DFT results

Task: estimate the PBEsol result for FeCoPt [C2/m, #12] (+2% (100) biaxial strain).
Answer: atomic volume 12.9 Å³ per atom

Task: estimate the GLLB-SC result for CdZnMo2O8 [P2] (+1.6% biaxial strain in the (100) plane) (remark: doubtful).
Answer: hole effective mass m<sub>h</sub>* harmonically averaged over directions 1.698 m₀

Task: estimate the r²SCAN+D3(BJ) result for TiSn<sub>2</sub>S<sub>5</sub>Se [P3m1, #156] (using the HfSn<sub>2</sub>S<sub>5</sub>Se cell parameters).
Answer: avg. NN distance r<sub>NN</sub> 2.557 Å and average of the 6 shortest interatomic distances from the Ti site 2.486 Å

Task: estimate the WC result for TaNiAl<sub>2</sub> [I-4m2, #119].
Answer: DOS near E<sub>F</sub> (about ±0.2 eV) 0.751 states/eV per atom and mean magnitude of the group velocity on the Fermi surface 3.183 10⁵ m/s

Q: What does PBEsol give for a sheet of MoSe2?
A: The avg. NN distance r<sub>NN</sub> is 2.515 Å, the thickness t measured between outermost atomic centres is 3.329 Å, the lattice parameter a is 3.267 Å and the average of the 6 shortest interatomic distances from the Mo site is 2.515 Å.

Task: estimate the PBE result for tetrataenite (NiFe) (relaxed from Cmmm).
Answer: formation enthalpy -0.07 eV/atom

Task: estimate the PBEsol result for InBi [F-43m] (+3% biaxial strain in the (110) plane).
Answer: mean in-plane normal stress in the tension-positive convention 1.721 GPa

Q: What does PBEsol give for Al4Sb3P [P-43m] (+1% uniaxial strain along [111])?
A: The calculated band gap E<sub>g</sub> is 0.74 eV.